PBEsol gives tetragonal AlHO3Sr2 (I4mm) a static permittivity of 11.9.

HSE06 predicts that triclinic InLiSeSnTe3 (P1) has a calculated smallest direct gap of 1.892 eV.